Calculated properties

gaseous VEtCl3, name: trichloro(ethyl)vanadium | binary-encounter-Bethe (BEB) theory on G0W0 levels//ωB97X-D3(BJ) (remark: not checked against measurements) | electron-impact ionization rate coefficient (Maxwellian electrons, kT = 2 eV): 3.5e-16 m³/s | electron-impact ionization rate coefficient (Maxwellian electrons, kT = 3 eV): 3.4e-15 m³/s | electron-impact ionization rate coefficient (Maxwellian electrons, kT = 5 eV): 2.5e-14 m³/s | electron-impact ionization rate coefficient (Maxwellian electrons, kT = 10 eV): 1.3e-13 m³/s